Calculated properties

r²SCAN+rVV10 run on Ag2TcCl6 in P-31m, trigonal finished: density = 4.35 g/cm³, energy above competing phases = 21 meV/atom, cohesive energy = 3.20 eV/atom
PBE run on LiTl2GaF6 in Fm-3m, cubic finished: density = 6.76 g/cm³, energy above competing phases = 13 meV/atom, cohesive energy = 3.89 eV/atom